{"formula": "TiWAl6", "sg": "P4/mmm", "case": "Nb substituting for Ti, 1 in 4", "xc": "DFT-PBEsol", "remark": "doubtful: it includes the strain energy of another functional's geometry", "substitution energy [eV]": -0.02}
{"formula": "Ti2NbAl9", "sg": "C2/m", "case": "Sn_{Al} defect (site 1 of 4), 1 in 18", "xc": "optB88-vdW", "remark": "doubtful: it includes the strain energy of another functional's geometry", "substitution energy [eV]": 1.18}
{"formula": "ZrWAlC", "sg": "P-6m2", "case": "Ta_{Zr} defect, 1 in 8", "xc": "PET-OMAD-S (machine-learned potential)", "substitution energy [eV]": 0.30}
{"formula": "MoWS4", "sg": "P-6m2", "case": "Al_{W} defect, under +1.6% of biaxial strain in the (0001) plane, 1 in 4", "xc": "PET-OMat-S (machine-learned potential)", "remark": "doubtful: it includes the strain energy of another functional's geometry", "substitution energy [eV]": 2.41}